Computed values

Formula  Case  Functional  Remark  Result
α-cristobalite SiO2(101) with 4.9 single silanols per nm²  reaction O-Sn(NMe2)2(OH)* + H2O → O-Sn(NMe2)(OH)2* + HNMe2 (co-reactant's ligand exchange; following O-H* + Sn(NMe2)4 → O-Sn(NMe2)3* + HNMe2 and then O-Sn(NMe2)3* + H2O → O-Sn(NMe2)2(OH)* + HNMe2; the grafted Sn is bonded to one O of the surface), 1.63 nm² cell  HSE06-D3(BJ)//r2SCAN+rVV10 with a CCSD(T) cluster correction  not checked against measurements  adsorption energy before reaction (negative if bound) -0.75 eV; reaction energy (from the separated reactants to the separated products) -0.14 eV; reaction energy (from the separated reactants to the adsorbed products, before desorption) -1.35 eV; desorption energy of the gaseous product 1.21 eV
bare InP(110) facet  reaction ZnEt2 → ZnEt* + Et* (dissociative adsorption), 1.47 nm² surface cell  r2SCAN+rVV10  not checked against measurements  adsorption energy before reaction (negative if bound) -1.19 eV; reaction energy (from the separated reactants to the product) -1.45 eV; reaction energy (from the separated reactants to the product, at the best site found) -1.55 eV